Calculated properties

Crystal	Case	Theory	Remark	Reaction energy of the conversion [eV]
clean (100) surface of MnO	reaction Mn* + AlCl3(g) → [1 Al in Mn's place, with 1 Cl adsorbed]* + MnCl2(g) at a top Mn atom (originally bonded to 5 O), periodic surface cell, 1.35 nm² in area	HSE06-D3(BJ)//r2SCAN+rVV10	not checked against measurements	-1.24
Sc2O3 (bixbyite), (111) surface, no adsorbates	reaction Sc* + WCl6(g) → [1 W in Sc's place, with 3 Cl adsorbed]* + ScCl3(g) at a top Sc atom (originally bonded to 5 O), periodic surface cell, 1.67 nm² in area	ωB97M-V//r2SCAN+rVV10	not checked against measurements	-5.98